With a learned potential (on structures that it relaxed and DFT didn't), we obtain for Gd₂Sn₂O₇ (space group Fd3̄m) (ion: O, by: vacancy, directions: 3) an O vacancy migration barrier for 3D diffusion (machine-learning potential) of 0.82 eV.

Calculations on SrZnO₂ (space group Pnma) (ion: O, by: vacancy, directions: 3) with a learned potential (on structures that it relaxed and DFT didn't) yield an O vacancy migration barrier for 3D diffusion (machine-learning potential) of 1.41 eV.